At the PET-MAD-S 1.6 (machine-learned potential) level, ZrMoN2 (space group Pnma) (remark: without LO-TO splitting) shows a maximum zone-center phonon frequency (no LO-TO splitting) of 660 cm-1.